{"compound": "chlorine-for-sulfur substitution paired with a neighbouring sulfur vacancy within the same sulfur sublayer of free-standing 1L 2H-MoS2", "method": "r2SCAN+rVV10", "remark": "not checked against measurements", "binding energy (positive if they attract) (between neutral defects) [eV]": 0.55}
{"compound": "Ta on W's site beside an adatom of H in free-standing monolayer 2H-WSe2", "method": "DFT-HSE06", "remark": "the same atoms are lower as another defect; not checked against measurements", "binding energy (positive if they attract) (between neutral defects) [eV]": 1.51}
{"compound": "AuAl2", "space_group": "Fm-3m", "system": "V_Au–V_Al complex", "method": "DFT-r2SCAN", "remark": "not checked against measurements", "binding energy (positive if they attract) (Al vacancy and Au vacancy) [eV]": 0.25}
{"compound": "neighbouring pair of S vacancies, one in the top and one in the bottom S sublayer, in free-standing monolayer 1T-ZrS2", "method": "DFT-HSE06", "remark": "depends on the cell's size; the same atoms are lower as another defect; not checked against measurements", "binding energy (positive if they attract) (between neutral defects) [eV]": -0.45}